Calculated properties

Q: What does DFT-PBE give for titanium(IV) oxide-B?
A: The shortest distance between two atoms is 1.771 Å.

Task: estimate the DFT-r2SCAN result for ordered Mg₀.₅Zn₀.₅O [Cm].
Answer: shortest distance between two atoms 1.958 Å

Q: What does DFT-PBE give for PdAu₃ [C2/m]?
A: The shortest distance between two atoms is 2.859 Å.

Q: What does DFT-PBEsol give for tungsten diphosphide [C2/m]?
A: The shortest distance between two atoms is 2.186 Å.

Task: estimate the DFT-PBEsol result for TiSiN2O [Cc].
Answer: shortest distance between two atoms 1.636 Å

Q: What does DFT-PBEsol give for ordered Na₀.₅Li₀.₅AlO₂ [C2/m]?
A: The shortest distance between two atoms is 1.909 Å.

Q: What does DFT-r2SCAN give for ordered In₀.₅Al₀.₂₅Ga₀.₂₅P [Cm]?
A: The shortest distance between two atoms is 2.357 Å.

Task: estimate the DFT-PBE result for NiCu₅ [C2/m].
Answer: shortest distance between two atoms 2.535 Å